Simulation summary

formula; system; theory; remark; dissociation energy at 0 K [eV]
Ti(OH) → Ti + OH (gas phase); -; CCSD(T)//ωB97X-D3(BJ); "not checked against measurements; a ground state's spin is unsure"; 4.37
gas-phase dissociation WCl5(NCMe) → WCl4(NCMe) + Cl; NCMe: acetonitrile; B2GP-PLYP-D3(BJ)//ωB97X-D3(BJ); not checked against measurements; 2.71